Simulation summary

## Mo(110) on ZnF2(100) (rutile structure)
r²SCAN+rVV10 results
remark: the interface didn't stay intact
separation between the metal and substrate slabs: 1.36 Å

## V₂MoO₈ (010) on top of Zn₂SnO₄ (001) [spinel (100)]
r²SCAN+rVV10 results
work per unit area to separate the interface into two free surfaces: 1.12 J m-2
shortest film–substrate distance: 1.68 Å

## P-3m1 SiTe2(0001) on Fm-3m ScN(100)
r²SCAN+rVV10 results
shortest film–substrate distance: 3.18 Å
dipole-induced potential shift at the interface: 0.89 eV

## GaS (0001) with a B₆As (0001) overlayer
r²SCAN+rVV10 with HSE06 band edges results
barrier height for holes going from the film to the substrate: -1.83 eV
barrier height for electrons going from the substrate to the film: -0.71 eV

## SiC (112̄0) (4H type) with a CuAu (101) overlayer
r²SCAN+rVV10 results
separation between the metal and substrate slabs: 2.05 Å

## NaF (100) on top of BaZrO₃ (100)
r²SCAN+rVV10 results
work per unit area to separate the interface into two free surfaces: 0.73 J m-2
shortest film–substrate distance: 2.23 Å
dipole-induced potential shift at the interface: -0.76 eV

## NbB2 on Si(111)
r²SCAN results
interface energy: 1.36 J m-2

## a-Si₂Ta₂O₉ in contact with Si
r²SCAN with hybrid band edges results
remark: a learned potential made the glass; this method failed its lab check
electron injection barrier: 0.954 eV
hole injection barrier: 4.686 eV